DFT results

Formula	System	Functional	Remark	Result
*RuCl(CO) → *Ru(CO) + *Cl over Ru(0001)	-	RPBE//rev-vdW-DF2	this method puts whole depositions too far uphill	reaction energy E_rxn, non-interacting separate adsorbates 0.20 eV
reaction EtCpH* → (EtCp)* + H* on Ru/Si-terminated CsCl-type RuSi(110)	EtCpH: 1-ethylcyclopentadiene	optB88-vdW//rev-vdW-DF2	not checked against measurements	reaction energy E_rxn, non-interacting separate adsorbates 0.20 eV
a-Si₃N₄ with an areal density of 4.3 per nm² for NH₂ and 4.3 per nm² for NH	reaction N-H* + Zr(NMe2)4 → N-Zr(NMe2)3* + HNMe2 (Zr(NMe2)4 = tetrakis(dimethylamido)zirconium), 1.16 nm² cell	optB88-vdW//r2SCAN+rVV10	not checked against measurements; includes a surface proton's move; its edge-sharing tetrahedra may be unusually reactive; one patch of a glass that a learned potential made; the slab has a lower form	reaction energy with the products still adsorbed, referenced to the separated reactants -1.11 eV; reaction energy to the fully separated products, referenced to the separated reactants -0.45 eV; E(separated products) − E(separated reactants), with the surface annealed -1.12 eV; desorption energy E_des of the gas-phase product 0.66 eV
reaction Mo((CH3)3CN)(N(CH3)2)2* → Mo(N(CH3)2)2* + (CH3)3CN* on Mo(111)	-	rev-vdW-DF2	this method puts whole depositions too far uphill	reaction energy E_rxn, non-interacting separate adsorbates -0.29 eV